DFT results

[PBEsol] barium disilicide, (010) thin film, about 8 Å thick, with Sr for the outermost Ba: mean nearest-neighbor separation = 2.627 Å, vertical distance between the top and bottom atoms = 6.582 Å, distance from a substituted site to the nearest host atom in the film = 3.075 Å